Calculated properties

| crystal | symmetry | system | functional | remark | isotropic hyperfine coupling constant a_iso for ¹¹⁵In [MHz] | axial hyperfine parameter b for indium-115 (with A∥ = a + 2b) [MHz] |
|---|---|---|---|---|---|---|
| InGaZnO₄ (IGZO) | P2/m | W_In–V_Zn, Ga and Zn ordered in rows, charge 0, spin 1/2, on the In site with 6 O at a mean 2.19 Å, about C1 symmetry, nucleus: In with 6 O at 2.14 to 2.24 Å, 3.34 Å from the atom with the most spin | HSE06 | sensitive to the k-mesh; the isotropic part lacks core polarization | 272 | 4.07 |
| monoclinic hafnia | P2₁/c | In_Hf–Ti_Hf, charge 0, spin 1/2, about C1 symmetry, nucleus: In with 7 O at 2.10 to 2.40 Å, part of the defect, 2.34 Å from the atom with the most spin | PBEsol on HSE06 geometries | a lower, rearranged state exists; the isotropic part lacks core polarization | -53.2 | -0.91 |